DFT results

Within N12, Na2ZnSiS4 (Pc, No. 7) is found to have a mh* (harmonic average over directions) of 1.673 mₑ.
Ga2B2N3As (Imm2) was studied in HLE16, where its mh* (harmonic average over directions) equals 0.741 mₑ.